Simulation summary

crystal & space group & system & theory & remark & result \\
\hline
NiAgCu2(11-20) surface & R3m & 3.9 Å film & DFT-HSE06 & doubtful: it includes the strain energy of another functional's geometry & γ_surf 1.14 J m-2 \\
Ag5CuAl4 & Pm & point defect Ag_Al⁰ (site 4 of 4), 40-atom cell, from the pure elements & PET-OMat-S (machine-learned potential) & - & formation enthalpy 0.13 eV \\
Sc5Ga2N7(100) surface & C2/m & 9.8 Å film & GW (G₀W₀@r2SCAN) & - & theoretical Eg 2.24 eV \\
Mg2Sn2GeO8(100) surface & C2/m & 10.0 Å film & DFT (LDA) & - & VBM depth below vacuum 6.51 eV \\